Crystal; Space group; System; Functional; Remark; Result; measured
ReO3; P4/mmm; -; r²SCAN; -; "ρ_ph(300 K) in the ab plane 5.942 micro-ohm cm; 300 K lattice-scattering resistivity along c 5.955 micro-ohm cm; electron-phonon coupling parameter 0.232; electron mean free path (EMFP) at 300 K 22.96 nm"; ReO3 (Pm-3m): resistivity 10 μΩ cm (300 K)
Li2InAlSe4; I-42m; -; r²SCAN+D3(BJ)-ATM; -; calculated bandgap 2.1 eV; -
MgCdZn2Te3S; Cm; -; optPBE-vdW; -; ΔE_f -0.6 eV atom⁻¹; -
hexagonal potassium yttrium oxide (KYO2); P63/mmc; -; r²SCAN; -; "lowest zone-center optical phonon frequency (negative if imaginary) 53.59 cm^-1; average high-frequency dielectric constant 3.342; isotropically averaged refractive index n(λ → ∞) 1.828; birefringence (n_e − n_o) -0.133"; -
trigonal NiIr2 intermetallic; P-3m1; -; HSE06; -; "density of states N(E) averaged over approximately E_F ± 0.2 eV 0.512 states/eV per atom; spin polarisation in the vicinity of the Fermi level 8.22 %; largest on-site spin moment 1.261 Bohr magnetons"; -
rhombohedral zinc hafnium oxide (ZnHfO3); R3c; -; RPA@r²SCAN; doubtful: it includes the strain energy of another functional's geometry; ΔE_f -2.9 eV atom⁻¹; -
orthorhombic In3GaAs2Bi2; Pmm2; -; PET-OMAD-S (machine-learned potential); -; bulk modulus 44 GPa; -
tetragonal Ca2Sr2Sb2S; I4/mmm; lattice fixed to that of Sr2Ca2Bi2S; LDA; without LO-TO splitting; highest-frequency Γ mode without LO–TO splitting 414 cm^-1; -
YZrCu; P4/nmm; -; GGA-PBEsol; -; bulk modulus 79 GPa; -
tetragonal cesium cadmium antimonide (CsCdSb); P4/nmm; -; r²SCAN; -; ΔE_f -0.5 eV atom⁻¹; -
orthorhombic calcium cadmium hafnium oxide (CaCdHf2O6); Imm2; -; GW (G0W0@PBEsol); -; calculated bandgap 4.2 eV; -
HfZrS4; P2/m; -1.6% biaxial strain in the (001) plane; r²SCAN+D3(BJ); -; V/N 22 A^3/atom; -
HfRhNiSn; F-43m; -; r²SCAN; -; bulk modulus 181 GPa; -
hexagonal ZnBaBO3F; P-6; +2% isotropic strain within the (11-20) plane; RS-DDH; -; calculated minimum direct band gap 7.447 eV; -
rhombohedral Sn4SSeTe2; R3m; -; MACE-MPA-0 (machine-learned potential); without LO-TO splitting; highest-frequency Γ mode without LO–TO splitting 186 cm^-1; -
VNi2Al3; P4/mmm; -; PBEsol+DMFT; -; "highest long-lived on-site d-electron moment in the paramagnetic (PM) phase 0.281 Bohr magnetons; largest instantaneous d-electron local moment 1.879 Bohr magnetons; mass enhancement m*/m 1.250"; -